Crystal  Theory  Molar enthalpy of reaction at 298 K [kJ/mol]
gas-phase reaction SiF3I → SiF3 + I  RPBE//PBE0-D3(BJ)  286.3